amorphous phase of Al2O3, reaction Al-O + H2S → Al-SH + H-O of one molecule with one Al-O bond, at one 1.77 Å bond picked for a low transition state, with the attacked Al bonded to 4 O, and the leaving O to 3 Al at angles of 91° and 138° to the bond, before the molecule comes by r2SCAN+rVV10 (remark: a learned potential made the glass) => QTAIM charge of the attacked Al center 2.49 e, AIM charge on the departing oxygen atom -1.66 e
amorphous phase of AlN, reaction Al-N + H2 → Al-H + H-N of one molecule with one Al-N bond, at one 1.79 Å bond picked for a low product, with the attacked Al bonded to 4 N, and the leaving N to 3 Al at angles of 107° and 136° to the bond, at the transition state by r2SCAN+rVV10 (remark: a learned potential made the glass; the attacked bond doesn't fully break) => QTAIM charge of the attacked Al center 2.42 e, AIM charge on the departing nitrogen atom -2.29 e, QTAIM charge of the molecule's attacking H atom 0.08 e, partial charge (Bader) on the transferred H -0.29 e
amorphous phase of Zr2Al2O7, reaction Al-O + HF → Al-F + H-O of one molecule with one Al-O bond, at one 1.74 Å bond picked for a low transition state, with the attacked Al bonded to 4 O, and the leaving O to 2 Al and 1 Zr at angles of 115° and 129° to the bond, before the molecule comes by r2SCAN+rVV10 (remark: a learned potential made the glass) => QTAIM charge of the attacked Al center 2.48 e, AIM charge on the departing oxygen atom -1.58 e
amorphous phase of HfAl2O5, reaction Al-O + H2O → Al-OH + H-O of one molecule with one Al-O bond, at one 1.96 Å bond picked as typical, with the attacked Al bonded to 6 O, and the leaving O to 4 Al at angles of 92°, 102° and 166° to the bond, in the product by r2SCAN+rVV10 (remark: a learned potential made the glass; other bonds change too; the molecule falls apart with no barrier) => QTAIM charge of the attacked Al center 2.50 e, AIM charge on the departing oxygen atom -1.58 e, q_Bader(O of the molecule) -1.52 e, partial charge (Bader) on the transferred H 0.66 e